DFT results

Ta2PtSe4S2 (C2/m, no. 12) by r²SCAN+rVV10 => optical reflectivity R at 450 nm 33 %, optical reflectivity R at 550 nm 33 %, optical reflectivity R at 633 nm 32 %, optical reflectivity R at 650 nm 32 %